trigonal LaYGa2Si2 (P-3m1, #164), using the LaYGa2Al2 cell parameters by HSE => electronic density of states near the Fermi level (within about 0.2 eV) 0.210 states/eV per atom
trigonal ordered Cs1.5Na0.5Mo0.5W0.5O4 (P3m1, #156), (0001) in-plane biaxial strain of -1% by RS-DDH => calculated bandgap energy 7.87 eV